Computed values

Within r2SCAN+rVV10, the intermetallic MnRh<sub>3</sub>(110) surface (space group Pm-3m) is found to have a γ<sub>surf</sub> of 2.71 J/m2. Within r2SCAN meta-GGA, the (0001) surface of Zn2Ti3O8 (space group P63mc) (remark: may be polar) is found to have a γ<sub>surf</sub> of 0.89 J/m2.